Simulation summary

Task: estimate the HISS result for the (100) surface of Gd2S3-type O3Sc2 (Pnma) (11.2 Å thin film).
Answer: ionisation energy 8.22 eV

Task: estimate the r2SCAN result for nickel replacing cobalt (14-fold site) in Al5Co2RhRu2 (P1) (1 of 6 replaced).
Answer: substitutional energy -0.49 eV